Computed values

Calculations on NiCrBaAs$_{2}$ (I$\bar{4}$m2) (under 8 GPa) with optPBE-vdW yield a volume of 19.2 Å³/atom.